Relaxed structures from a DFT study of these cases:
- a P vacancy with added H near the interface of Al2O3 on In-terminated InP(001)
- a P vacancy near the interface of Al2O3 on In-terminated InP(001)

They can include metastable forms and reference structures, such as a clean host or a free molecule. Learned potentials proposed many of the starting structures, and made any amorphous part.

A periodic cell (Al58H3In56O98P47, charge +1, net moment 1 μB), relaxed in r2SCAN:
262
Lattice="11.8136 0 0 0 11.8136 0 0.3338 0.4991 31.6408" pbc="T T T"
In 0.515 0.128 0.066
In 8.988 3.051 0.15
O 7.909 10.856 0.114
In 2.762 3.304 0.23
In 11.515 6.282 0.164
In 6.071 0.032 0.428
In 8.926 9.22 0.907
In 2.932 9.069 0.981
P 4.518 4.752 1.546
P 7.411 1.774 1.699
P 10.288 4.64 1.696
P 1.542 1.706 1.821
P 1.356 7.397 1.843
P 7.308 7.48 1.757
P 10.65 10.773 1.856
P 4.544 10.624 2.025
In 5.89 3.267 3.138
In 8.962 0.296 3.194
In 11.813 3.183 3.186
In 3.058 6.062 3.219
In 8.839 6.083 3.244
In 0.043 9.097 3.308
In 2.971 0.314 3.381
In 5.966 8.977 3.362
P 4.536 1.766 4.739
P 1.536 4.608 4.687
P 7.375 4.63 4.737
P 10.354 7.569 4.71
P 7.496 10.559 4.679
P 10.358 1.76 4.752
P 4.414 7.571 4.787
P 1.546 10.544 4.792
In 5.992 0.21 6.166
In 11.83 0.229 6.189
In 2.997 3.172 6.209
In 8.867 3.188 6.227
In 5.935 6.108 6.227
In 11.87 6.105 6.163
In 8.917 9.071 6.194
In 2.992 9.082 6.274
P 1.514 1.69 7.673
P 7.422 1.681 7.707
P 4.465 4.633 7.707
P 10.374 4.66 7.682
P 1.5 7.576 7.697
P 7.421 7.61 7.677
P 10.377 10.547 7.685
P 4.5 10.575 7.689
In 2.996 0.229 9.149
In 11.841 3.158 9.14
In 8.902 0.198 9.167
In 5.94 3.156 9.177
In 2.99 6.108 9.16
In 8.893 6.135 9.154
In 5.949 9.075 9.16
In 11.831 9.054 9.157
P 10.388 1.675 10.645
P 1.502 4.635 10.63
P 4.483 7.567 10.635
P 1.502 10.551 10.611
P 4.454 1.695 10.667
P 7.408 4.667 10.651
P 10.371 7.577 10.666
P 7.418 10.541 10.651
In 2.974 9.048 12.039
In 5.963 0.23 12.118
In 2.97 3.187 12.114
In 8.908 3.182 12.075
In 11.875 6.102 12.124
In 8.871 9.046 12.117
In 11.834 11.973 12.124
In 5.923 6.111 12.175
P 4.465 10.489 13.504
P 1.52 1.677 13.603
P 7.431 1.753 13.57
P 10.424 4.594 13.634
P 1.497 7.638 13.583
P 10.286 10.55 13.609
P 4.38 4.656 13.669
P 7.466 7.541 13.655
In 11.542 2.779 15.024
In 11.687 8.974 15.035
In 5.98 9.117 15.01
In 3.013 11.943 14.976
In 8.888 0.316 15.103
In 5.922 3.179 15.061
In 8.942 6.024 15.142
In 2.893 6.158 15.15
P 4.629 1.448 16.448
P 1.365 10.576 16.398
P 4.619 7.539 16.536
P 7.303 10.712 16.495
P 7.467 4.51 16.629
P 10.549 7.339 16.677
P 10.486 1.394 16.791
In 2.939 2.876 17.64
In 0.886 5.547 17.611
In 2.926 9.021 17.561
In 8.938 9.086 17.596
In 6.451 6.404 17.942
In 8.934 2.896 18.114
O 1.644 7.463 18.441
In 6.078 0.33 18.454
O 7.377 8.088 18.62
In 1.046 11.66 18.688
O 1.544 1.862 18.853
O 7.774 1.394 19.149
O 4.345 3.381 19.126
H 2.847 6.54 19.064
O 2.74 10.344 19.197
H 9.604 4.009 19.26
O 8.613 10.259 19.372
O 0.776 4.593 19.747
O 3.462 6.153 19.747
O 4.367 0.722 19.77
Al 0.85 8.205 19.816
O 5.642 10.242 19.806
O 11.229 9.21 19.863
Al 7.146 9.299 19.91
Al 4.639 4.827 19.997
O 6.077 5.842 19.965
Al 1.106 2.887 20.209
Al 10.069 10.687 20.348
Al 4.017 10.879 20.318
O 11.634 11.636 20.335
Al 4.356 2.262 20.755
O 11.769 7.034 20.811
Al 7.939 1.436 20.95
O 11.399 2.465 20.979
O 2.227 8.358 20.985
O 6.232 2.244 21.121
O 2.559 2.92 21.234
O 9.515 0.481 21.328
Al 0.434 5.448 21.262
Al 3.076 6.895 21.335
O 7.141 8.257 21.388
Al 6.219 6.723 21.545
O 4.685 4.061 21.576
Al 10.833 8.391 21.597
O 8.519 3.074 21.702
O 9.514 9.631 21.676
Al 11.357 0.818 21.881
O 3.183 10.662 21.958
Al 10.249 3.258 22.105
Al 6.743 3.682 22.145
O 2.084 5.613 22.056
O 7.266 11.981 22.127
O 4.573 6.916 22.172
O 4.252 1.194 22.349
O 10.896 4.904 22.301
Al 2.091 9.31 22.532
O 1.233 0.907 22.587
Al 3.031 4.069 22.593
O 6.913 5.446 22.558
O 9.766 7.405 22.644
O 0.28 9.143 22.631
Al 8.384 8.617 22.723
Al 5.923 1.088 22.829
Al 8.907 11.536 23.023
Al 2.846 12.13 23.013
O 10.787 11.513 23.291
O 10.96 2.299 23.418
O 6.455 2.696 23.587
Al 10.212 6.004 23.597
O 2.799 8.061 23.666
O 1.581 3.741 23.765
O 4.11 4.743 23.89
O 8.467 10.018 23.897
Al 1.037 2.047 23.983
O 7.553 7.728 24.042
Al 11.744 10.263 23.998
O 8.763 1.157 24.142
Al 3.79 6.554 24.06
O 1.772 10.334 24.187
Al 7.185 6.037 24.268
O 8.9 5.197 24.424
O 6.1 0.444 24.588
O 2.774 1.226 24.56
O 11.667 6.357 24.561
Al 7.269 1.755 24.827
Al 1.134 5.116 24.874
O 5.295 6.869 24.879
Al 10.251 1.632 25.083
Al 2.356 8.939 25.172
Al 8.128 8.969 25.326
O 12.039 1.437 25.417
Al 5.026 4.478 25.381
O 6.753 4.761 25.415
O 2.562 5.989 25.381
O 10.955 9.566 25.401
O 6.331 9.578 25.605
O 9.4 7.601 25.769
Al 8.493 4.136 25.892
Al 11.312 7.766 25.861
O 10.183 3.325 25.954
Al 3.668 1.364 26.087
O 4.613 2.912 26.133
Al 5.384 8.18 26.084
Al 6.054 11.25 26.062
O 7.785 2.517 26.266
O 1.206 8.309 26.326
O 3.685 8.749 26.284
O 1.024 4.282 26.448
O 9.696 0.471 26.47
O 4.537 11.783 26.759
O 8.565 9.738 26.919
Al 10.238 10.529 26.891
Al 0.727 0.976 27.006
O 4.481 5.288 26.978
Al 11.386 3.594 27.237
Al 2.605 5.079 27.154
O 11.077 6.532 27.185
Al 9.309 6.648 27.249
O 6.58 7.448 27.234
O 12.036 11.171 27.225
O 2.369 1.43 27.323
O 8.643 5.044 27.436
O 6.911 12.099 27.4
Al 8.406 1.288 27.592
Al 2.571 8.094 27.695
Al 4.805 3.62 27.895
O 11.512 1.999 28.04
O 1.914 6.434 28.092
Al 5.559 6.307 28.232
Al 7.657 8.86 28.273
O 3.065 3.787 28.371
O 4.163 7.555 28.442
O 10.799 9.423 28.417
Al 5.373 12.145 28.544
O 4.873 2.054 28.63
O 6.16 4.608 28.614
Al 12.075 6.14 28.551
O 6.078 9.676 28.619
O 8.836 7.471 28.677
O 8.59 2.672 28.766
O 11.667 4.435 28.814
O 1.99 9.522 28.812
Al 0.396 10.368 28.764
Al 7.888 4.247 28.905
Al 3.056 1.909 28.958
O 9.21 12.111 29.02
Al 10.641 1.236 29.418
O 3.676 11.934 29.351
Al 5.149 8.535 29.541
Al 10.015 8.398 29.688
O 11.475 7.118 29.803
O 8.472 9.541 29.781
O 6.077 7.063 29.908
O 11.787 11.72 29.883
Al 3.004 10.482 29.955
Al 8.05 11.211 30.003
O 6.447 12.016 30.017
O 1.729 2.156 30.149
Al 0.559 3.499 30.178
O 8.116 4.832 30.608
O 10.905 2.49 30.727
O 4.138 9.332 30.688
H 4.277 2.99 30.869
O 1.279 4.747 31.194
O 10.377 8.433 31.44
O 2.087 10.807 31.412
In 6.784 6.208 31.634

A periodic cell (Al58H3In56O98P47), relaxed in r2SCAN:
262
Lattice="11.8136 0 0 0 11.8136 0 0.3338 0.4991 31.6408" pbc="T T T"
In 6.454 5.711 0.002
In 0.516 0.129 0.074
In 8.988 3.05 0.149
O 7.889 10.848 0.12
In 2.764 3.308 0.237
In 11.514 6.283 0.169
In 6.059 0.039 0.427
In 8.921 9.219 0.906
In 2.929 9.075 0.988
P 4.504 4.77 1.539
P 7.394 1.788 1.689
P 10.27 4.652 1.691
P 1.526 1.722 1.819
P 1.341 7.413 1.84
P 7.291 7.494 1.753
P 10.633 10.788 1.845
P 4.526 10.646 2.023
In 5.871 3.284 3.133
In 8.943 0.312 3.186
In 11.794 3.202 3.183
In 3.035 6.073 3.217
In 8.819 6.098 3.243
In 11.837 9.118 3.305
In 2.948 0.33 3.383
In 5.947 8.996 3.358
P 4.506 1.794 4.727
P 10.329 1.789 4.735
P 1.504 4.632 4.681
P 7.344 4.655 4.726
P 10.324 7.597 4.695
P 7.468 10.586 4.663
P 4.381 7.595 4.766
P 1.514 10.57 4.785
In 5.961 0.238 6.156
In 11.798 0.265 6.181
In 2.961 3.193 6.207
In 8.841 3.217 6.219
In 5.894 6.134 6.216
In 11.835 6.138 6.157
In 8.883 9.1 6.186
In 2.956 9.1 6.264
P 7.366 7.65 7.649
P 1.475 1.721 7.668
P 7.385 1.718 7.68
P 4.413 4.67 7.688
P 10.331 4.705 7.665
P 1.454 7.613 7.684
P 4.46 10.602 7.658
P 10.332 10.595 7.657
In 2.95 0.235 9.139
In 11.808 3.215 9.133
In 8.829 6.176 9.137
In 11.785 9.112 9.138
In 8.858 0.242 9.155
In 5.898 3.195 9.151
In 2.932 6.135 9.159
In 5.896 9.111 9.151
P 4.438 1.698 10.611
P 10.329 1.743 10.602
P 1.45 4.683 10.635
P 7.33 4.723 10.619
P 4.42 7.612 10.611
P 10.277 7.67 10.611
P 1.451 10.582 10.609
P 7.361 10.589 10.622
In 8.834 3.238 12.046
In 5.922 0.258 12.127
In 11.787 0.254 12.091
In 2.971 3.182 12.06
In 11.757 6.2 12.066
In 2.897 9.048 12.057
In 8.793 9.115 12.126
In 5.85 6.166 12.172
P 1.459 1.755 13.54
P 10.295 4.703 13.532
P 4.395 10.518 13.486
P 7.386 1.805 13.55
P 4.324 4.683 13.621
P 1.412 7.641 13.584
P 10.22 10.675 13.55
P 7.379 7.61 13.654
In 2.233 5.556 14.937
In 11.586 9.063 14.934
In 2.94 12.028 14.9
In 5.899 3.262 15.037
In 11.846 3.323 15.043
In 5.828 9.098 15.049
In 8.946 0.494 15.113
In 8.899 6.11 15.133
P 1.34 10.608 16.337
P 4.649 1.432 16.364
P 4.379 7.36 16.423
P 7.232 10.82 16.417
P 7.432 4.579 16.633
P 10.456 7.546 16.617
P 10.615 1.681 16.664
In 2.981 9.098 17.452
In 8.795 9.18 17.484
H 0.484 7.48 17.714
In 3.165 2.763 17.761
In 6.293 6.468 17.896
In 8.962 2.961 18.102
In 1.991 5.285 18.252
O 1.304 7.474 18.308
In 6.114 0.336 18.428
O 7.288 8.126 18.558
In 1.02 11.691 18.605
O 1.618 1.854 18.894
O 7.81 1.4 19.144
O 4.579 3.264 19.216
O 2.711 10.31 19.154
H 9.511 4.03 19.349
O 8.605 10.229 19.378
O 4.375 0.681 19.746
O 3.458 5.934 19.707
O 5.624 10.2 19.817
O 0.831 4.525 19.927
Al 0.834 8.191 19.882
O 11.214 9.161 19.93
Al 7.131 9.276 19.898
Al 4.745 4.764 20.042
O 6.127 5.845 19.965
Al 1.168 2.812 20.297
Al 10.069 10.642 20.335
Al 4.005 10.836 20.278
O 11.643 11.599 20.283
Al 4.439 2.183 20.79
Al 7.981 1.396 20.947
O 11.811 7.003 20.896
O 2.285 8.274 20.926
O 11.431 2.415 21.013
O 6.28 2.145 21.174
Al 3.147 6.783 21.202
O 9.555 0.45 21.321
O 2.659 2.876 21.267
Al 0.478 5.429 21.389
O 7.172 8.237 21.387
Al 6.255 6.7 21.541
O 4.798 4.001 21.636
Al 10.838 8.373 21.638
O 8.542 3.035 21.732
O 9.527 9.633 21.715
Al 11.385 0.754 21.847
O 3.169 10.612 21.916
Al 10.27 3.219 22.127
O 2.156 5.607 22.121
O 4.593 6.896 22.144
O 7.326 11.915 22.138
Al 6.748 3.641 22.171
O 4.3 1.085 22.363
O 10.909 4.87 22.36
Al 2.142 9.238 22.499
O 1.258 0.881 22.57
Al 3.095 4.035 22.615
O 6.944 5.423 22.57
O 0.332 9.109 22.638
O 9.771 7.39 22.674
Al 8.387 8.604 22.736
Al 5.978 1.024 22.833
Al 8.951 11.486 23.016
Al 2.858 12.063 23.022
O 10.835 11.48 23.274
O 10.987 2.29 23.455
O 6.485 2.65 23.612
Al 10.218 5.988 23.627
O 2.84 8.065 23.683
O 1.606 3.714 23.76
O 4.143 4.722 23.904
O 8.494 9.992 23.924
Al 1.049 2.019 23.974
Al 3.798 6.535 24.01
Al 11.8 10.249 23.997
O 7.556 7.71 24.058
O 8.807 1.109 24.152
O 1.826 10.343 24.181
Al 7.197 6.014 24.273
O 8.911 5.187 24.456
O 6.147 0.398 24.599
O 2.792 1.212 24.552
O 11.69 6.343 24.567
Al 7.313 1.71 24.831
Al 1.157 5.092 24.868
O 5.294 6.84 24.871
Al 10.277 1.62 25.096
Al 2.396 8.943 25.174
Al 8.143 8.949 25.337
O 12.065 1.409 25.423
Al 5.038 4.494 25.401
O 6.766 4.751 25.437
O 2.582 5.967 25.373
O 10.994 9.559 25.398
O 6.346 9.557 25.617
O 9.427 7.594 25.77
Al 8.502 4.119 25.908
Al 11.343 7.758 25.86
O 10.197 3.311 25.972
Al 3.681 1.366 26.08
O 4.613 2.922 26.147
Al 5.399 8.153 26.069
Al 6.073 11.229 26.078
O 7.806 2.493 26.268
O 1.238 8.307 26.321
O 3.713 8.743 26.3
O 1.038 4.269 26.448
O 9.719 0.46 26.493
O 4.555 11.788 26.76
O 8.584 9.725 26.924
Al 10.261 10.515 26.888
Al 0.746 0.965 27.015
O 4.49 5.296 26.996
Al 2.615 5.076 27.149
Al 11.404 3.584 27.243
O 11.098 6.53 27.189
Al 9.33 6.64 27.249
O 6.584 7.435 27.237
O 12.06 11.159 27.233
O 2.386 1.429 27.324
O 8.658 5.039 27.447
O 6.926 12.085 27.417
Al 8.418 1.28 27.606
Al 2.589 8.089 27.7
Al 4.81 3.623 27.905
O 11.53 1.99 28.048
O 1.925 6.43 28.09
Al 5.564 6.309 28.247
Al 7.668 8.852 28.276
O 3.07 3.787 28.378
O 10.813 9.417 28.42
O 4.167 7.55 28.469
Al 5.379 12.151 28.544
O 4.882 2.058 28.641
O 6.166 4.608 28.626
Al 12.09 6.135 28.558
O 6.093 9.669 28.627
O 8.85 7.467 28.674
O 8.586 2.672 28.774
O 11.678 4.43 28.816
O 2.004 9.515 28.82
Al 0.41 10.36 28.773
Al 7.894 4.249 28.913
Al 3.064 1.911 28.96
O 9.213 12.115 29.043
O 3.682 11.933 29.349
Al 10.654 1.228 29.425
Al 5.161 8.537 29.553
Al 10.023 8.396 29.689
O 11.484 7.116 29.806
O 8.483 9.539 29.782
O 6.096 7.068 29.913
O 11.796 11.713 29.887
Al 3.015 10.483 29.96
Al 8.045 11.207 30.008
O 6.444 12.015 30.018
O 1.734 2.153 30.149
Al 0.566 3.496 30.183
O 8.121 4.839 30.611
O 10.911 2.488 30.729
O 4.152 9.34 30.698
H 4.277 2.976 30.884
O 1.282 4.75 31.193
O 10.379 8.433 31.441
O 2.091 10.81 31.41

A periodic cell (Al58H3In56O98P47), relaxed in r2SCAN:
262
Lattice="11.8136 0 0 0 11.8136 0 0.3338 0.4991 31.6408" pbc="T T T"
In 6.446 5.707 0.005
In 0.511 0.12 0.083
O 7.876 10.836 0.127
In 8.976 3.042 0.154
In 2.758 3.295 0.242
In 11.503 6.274 0.176
In 6.045 0.028 0.43
In 8.907 9.206 0.913
In 2.918 9.06 0.986
P 4.493 4.76 1.538
P 7.38 1.778 1.689
P 10.257 4.642 1.695
P 1.514 1.711 1.823
P 1.328 7.403 1.842
P 7.275 7.483 1.757
P 10.621 10.774 1.847
P 4.511 10.633 2.024
In 5.853 3.268 3.134
In 8.925 0.295 3.185
In 11.774 3.184 3.185
In 3.015 6.053 3.217
In 8.799 6.082 3.247
In 11.819 9.101 3.31
In 2.93 0.312 3.387
In 5.927 8.981 3.361
P 4.485 1.778 4.728
P 10.309 1.771 4.734
P 1.483 4.612 4.68
P 7.323 4.638 4.727
P 10.303 7.579 4.697
P 7.449 10.569 4.662
P 4.36 7.577 4.763
P 1.495 10.554 4.788
In 5.936 0.215 6.155
In 11.772 0.243 6.183
In 2.933 3.17 6.21
In 8.817 3.194 6.218
In 5.866 6.113 6.216
In 11.807 6.11 6.157
In 8.858 9.079 6.187
In 2.933 9.075 6.264
P 7.337 7.63 7.647
P 1.446 1.696 7.671
P 7.361 1.694 7.676
P 4.382 4.651 7.686
P 10.305 4.676 7.668
P 1.425 7.588 7.676
P 4.437 10.576 7.655
P 10.304 10.574 7.658
In 2.916 0.197 9.136
In 5.867 3.169 9.141
In 11.774 3.181 9.144
In 8.792 6.145 9.13
In 11.755 9.082 9.131
In 8.828 0.218 9.157
In 2.896 6.113 9.158
In 5.869 9.088 9.157
P 4.413 1.659 10.593
P 10.294 1.709 10.615
P 1.416 4.66 10.635
P 7.288 4.698 10.611
P 4.379 7.594 10.609
P 10.236 7.647 10.596
P 1.422 10.539 10.606
P 7.335 10.563 10.628
In 2.946 3.138 12.033
In 8.785 3.214 12.043
In 5.888 0.229 12.128
In 11.745 0.192 12.093
In 11.699 6.176 12.053
In 2.86 9.014 12.076
In 8.767 9.086 12.133
In 5.802 6.141 12.161
P 1.421 1.715 13.501
P 10.229 4.689 13.526
P 4.346 10.509 13.499
P 7.346 1.777 13.554
P 4.295 4.639 13.608
P 1.365 7.598 13.593
P 7.328 7.583 13.639
P 10.217 10.596 13.58
In 2.074 5.383 14.758
In 2.905 12.041 14.918
In 11.757 3.238 14.992
In 11.565 8.987 15.037
In 5.827 9.116 15.028
In 8.913 0.439 15.085
In 5.861 3.227 15.058
In 8.88 6.145 15.148
P 1.327 10.616 16.334
P 4.557 1.478 16.416
P 7.202 10.815 16.432
P 4.421 7.387 16.51
P 10.582 1.622 16.63
P 7.419 4.565 16.634
P 10.428 7.468 16.702
In 2.932 9.107 17.511
In 8.79 9.166 17.472
In 3.113 2.965 17.75
In 2.495 5.78 17.817
In 6.35 6.464 17.935
In 8.959 2.95 18.045
O 1.57 7.599 18.303
In 6.092 0.378 18.418
O 7.312 8.127 18.596
In 1.067 11.714 18.597
O 1.606 1.922 18.86
O 7.814 1.438 19.139
O 4.582 3.277 19.221
H 9.757 4.014 19.212
O 2.738 10.398 19.171
O 8.626 10.247 19.365
H 11.654 4.464 19.47
O 3.503 5.923 19.723
O 4.411 0.7 19.782
Al 0.854 8.146 19.775
O 5.645 10.215 19.838
O 0.695 4.497 19.945
O 11.258 9.172 19.927
Al 7.153 9.3 19.91
O 6.172 5.827 19.998
Al 4.777 4.763 20.063
Al 1.181 2.745 20.334
Al 10.1 10.64 20.311
Al 4.032 10.858 20.298
O 11.66 11.63 20.267
Al 4.461 2.204 20.789
O 11.808 6.989 20.842
Al 7.993 1.409 20.943
O 2.266 8.285 20.94
O 11.426 2.421 21.031
O 6.298 2.167 21.181
Al 3.156 6.813 21.178
O 9.565 0.46 21.321
O 2.654 2.927 21.255
O 7.187 8.252 21.399
Al 0.481 5.476 21.467
Al 6.268 6.718 21.557
Al 10.876 8.385 21.607
O 8.559 3.057 21.724
O 4.804 3.998 21.655
O 9.552 9.641 21.699
Al 11.389 0.748 21.844
O 3.191 10.626 21.938
O 2.162 5.604 22.081
O 4.595 6.905 22.145
O 7.335 11.936 22.14
Al 10.273 3.226 22.161
Al 6.766 3.658 22.182
O 4.298 1.128 22.378
O 10.91 4.883 22.387
Al 2.145 9.244 22.487
O 1.273 0.915 22.554
Al 3.114 4.052 22.622
O 6.947 5.437 22.591
O 9.803 7.402 22.662
Al 8.419 8.612 22.728
O 0.339 9.102 22.657
Al 5.984 1.045 22.832
Al 8.964 11.497 23.008
Al 2.865 12.074 23.03
O 10.852 11.489 23.271
O 10.999 2.308 23.48
O 6.505 2.665 23.619
Al 10.213 6.018 23.654
O 2.848 8.079 23.688
O 1.616 3.733 23.76
O 4.151 4.747 23.91
O 8.518 10.001 23.916
Al 1.056 2.033 23.983
Al 3.817 6.562 24.016
Al 11.805 10.249 23.999
O 7.585 7.719 24.056
O 8.824 1.116 24.154
O 1.829 10.365 24.183
Al 7.194 6.033 24.291
O 8.913 5.196 24.468
O 6.155 0.41 24.598
O 2.789 1.226 24.559
O 11.705 6.353 24.57
Al 7.328 1.714 24.831
Al 1.168 5.103 24.884
O 5.316 6.865 24.872
Al 10.286 1.629 25.112
Al 2.406 8.967 25.173
Al 8.161 8.961 25.33
O 12.074 1.417 25.433
Al 5.043 4.496 25.406
O 6.769 4.761 25.449
O 2.593 5.981 25.38
O 11.002 9.57 25.407
O 6.362 9.57 25.614
O 9.447 7.596 25.764
Al 8.505 4.126 25.917
Al 11.36 7.772 25.867
O 10.203 3.32 25.983
Al 3.682 1.374 26.087
O 4.614 2.927 26.149
Al 5.411 8.173 26.078
Al 6.079 11.24 26.076
O 7.814 2.498 26.271
O 1.252 8.321 26.322
O 3.724 8.761 26.299
O 9.725 0.467 26.502
O 1.049 4.274 26.457
O 4.559 11.794 26.758
O 8.596 9.728 26.922
Al 10.27 10.523 26.895
Al 0.753 0.972 27.025
O 4.498 5.302 26.996
Al 2.626 5.086 27.159
O 11.114 6.539 27.192
Al 9.345 6.646 27.248
O 6.597 7.444 27.237
O 12.067 11.167 27.242
O 2.392 1.438 27.333
Al 11.412 3.591 27.252
O 6.931 12.092 27.416
O 8.667 5.048 27.452
Al 8.422 1.286 27.613
Al 2.599 8.1 27.697
Al 4.818 3.629 27.909
O 11.534 1.996 28.056
O 1.935 6.441 28.095
Al 5.574 6.315 28.245
Al 7.676 8.857 28.274
O 3.081 3.798 28.387
O 10.821 9.421 28.425
O 4.179 7.559 28.461
Al 5.384 12.155 28.545
O 4.889 2.062 28.641
O 6.173 4.615 28.626
Al 12.1 6.143 28.566
O 6.1 9.673 28.623
O 8.86 7.472 28.672
O 8.587 2.679 28.777
O 11.684 4.439 28.823
O 2.013 9.521 28.82
Al 0.417 10.364 28.78
Al 7.9 4.257 28.917
Al 3.071 1.919 28.971
O 9.214 12.122 29.051
Al 10.657 1.23 29.431
O 3.689 11.939 29.353
Al 5.168 8.542 29.552
Al 10.027 8.398 29.693
O 11.495 7.126 29.811
O 8.488 9.543 29.779
O 6.1 7.071 29.913
O 11.797 11.715 29.893
Al 3.023 10.487 29.962
Al 8.046 11.208 30.014
O 6.445 12.017 30.018
O 1.734 2.157 30.151
Al 0.563 3.496 30.19
O 8.12 4.841 30.617
O 10.907 2.49 30.733
O 4.158 9.341 30.699
H 4.267 2.95 30.892
O 1.278 4.748 31.202
O 10.362 8.417 31.448
O 2.088 10.805 31.407
